Computed values

| crystal | space group | method | lowest zone-center optical phonon frequency (negative if imaginary) [cm⁻¹] |
|---|---|---|---|
| Mg2CdZnSe4 | P3m1 | PBEsol | 29.47 |